1. Na2NpO4 [Pbca]: r²SCAN+U total magnetic moment per atom 0.00 μ_B/atom
2. AgSn2Sb3 [Immm]: r²SCAN K_0 62 GPa
3. Cd2OTe [I-42d], F-on-Te substitution (FTe): a hydrogen-like model (on r²SCAN's band mass) (remark: a hydrogen-like estimate) donor level below the CBM 0.01 eV, energy separation between the deepest defect level and the nearest band edge 0.01 eV
4. Ti5In2 [P2_1/m]: r²SCAN largest atom-resolved magnetic moment 1.19 μB, saturation magnetisation μ_0M_s 0.00 T, absolute spin polarisation at the Fermi level 0.00 %
5. AlTa2O6 [P42/mnm]: PBE0 largest atom-resolved magnetic moment 0.19 μB, saturation magnetisation μ_0M_s 0.00 T, energy gain of the FM state over the most stable alternative spin configuration -7 meV per magnetic atom
6. Mg16Sn7Ge8SiP32 [I-4]: r²SCANh cell volume per atom 23.1 Å^3/atom
7. Nd2PdTe3 [Pnma]: r²SCAN+rVV10 (remark: 4f moments left out) total magnetic moment per atom 0.00 μ_B/atom
8. GaGe2Sb [I-42d]: r²SCAN+rVV10 crystal elongation from the Wulff construction 1, flatness of the Wulff polyhedron 1.06, area fraction of the dominant facet family in the Wulff shape 54 %, mean specific surface energy of the Wulff polyhedron 0.841 J/m², 5 nm particle formation energy 0.179 eV/atom, sphericity of the Wulff shape 0.95